Simulation summary

We ran MACE-MPA-0 (machine-learned potential) on a neutral Ni vacancy (next to 4 Fe and 8 Ni) in Co4 Fe4 Ni5 [I4/m, No. 87] (26-atom cell, from the pure elements) and found that its formation enthalpy is 1.76 eV.
We ran vdW-DF2 on the ordered Mg0.5Zn0.5O (100) surface [Pmma, No. 51] (19.1 Å film) (remark: doubtful: it includes the strain energy of another functional's geometry) and found that its surface energy σ is 0.64 J/m^2.
When a 2D sheet of manganese disulfide is calculated with HSE06, the conduction band minimum below the vacuum level is 4.94 eV.
When a neutral Al vacancy (site 3 of 3) in Al4 Cu3 La2 Zn1 [P-4m2, No. 115] (30-atom cell) is calculated with HSE06, the N(E) within ~0.4 eV of EF is 0.501 states/eV per atom.